Calculated properties

## PdTl2F6 (space group P-3m1), (10-11) surface, 10.4 Å film
LDA results
ionization energy: 7.6 eV

## MgTiIrAl (space group F-43m)
DD-RSH-CAM results
computed widest gap near the Fermi level: 1.381 eV
computed gap between filled and empty levels: 1.381 eV

## Ni6Pt3Pd (space group Pm)
MS1 results
remark: doubtful: it includes the strain energy of another functional's geometry
energy of mixing from Pt2Ni3 and Pd2Ni3 in the Pm structure: -11.01 meV/atom

## VTi2Ta3C6 (space group P-1), neutral H interstitial defect (H_i), simulation box of 24 atoms
rMS-RPBEl results
density of states within about 0.4 eV of the Fermi level: 0.307 states/eV per atom